Zr$_5$TaN$_6$ (No. 12) by r²SCAN => cell volume per atom 11.8 Å^3/atom